DFT results

## tetragonal CsAgCl2 [No. 129], (100) surface plane, d_slab = 7.4 Å
HSEsol results
theoretical smallest direct gap: 4.047 eV